r2SCAN+rVV10 run on isolated slab with 8 metal-atom layers built from bulk P21/c ZrO2 in the (011) orientation, 3 O_ads (peroxide)/38 Å² on each face (remark: not checked against measurements) finished: ⟨M–O⟩ bond length of 3-coordinated surface O atoms = 2.13 Å, mean Bader charge of 3-coordinate oxygen at the surface = -1.30 e, mean bond length of peroxide O bound to 2 cations (at the surface) = 2.19 Å, mean Bader charge of peroxide O bound to 2 cations (at the surface) = -0.65 e, mean bond length of peroxide O bound to 3 cations (at the surface) = 2.19 Å, mean Bader charge of peroxide O bound to 3 cations (at the surface) = -0.73 e
r2SCAN+rVV10 run on a free-standing (101) film of 8 cation layers cut from polar orthorhombic (Pca21) HfO2, polar axis c, with 3 H2O taken up on each face and 1 × (H⁺ taken off on the positive face and H⁺ added on the negative face) per 36 Å² cell (remark: not checked against measurements) finished: mean d(M–O_3c) at the P⁺ surface = 2.08 Å, average Bader charge on O atoms bonded to 3 cations at the positively polarized surface = -1.32 e, ⟨d(M–OH)⟩ for OH bound to 1 cation on the P+ face = 1.99 Å, mean Bader charge on OH bonded to 1 cation at the positive polar face = -0.67 e, mean metal–OH distance for OH bonded to 2 metal atoms at the positive polar face = 2.18 Å, average Bader charge of OH coordinated to 2 cations on the positively polarized surface = -0.69 e
r2SCAN+rVV10 run on freestanding Hf0.5Zr0.5O2 membrane with (110) faces and 8 cation layers, derived from the polar oIII polymorph (Pca2_1), spontaneous polarization along c, Hf and Zr on alternating atomic planes, 2:1 F-for-O exchange, 3 O replaced per 37 Å² of each surface (remark: not checked against measurements; it may have no barrier to the lower form; only metastable) finished: ⟨M–O⟩ bond length of 3-coordinated surface O atoms = 2.06 Å, mean Bader charge of 3-coordinate oxygen at the surface = -1.29 e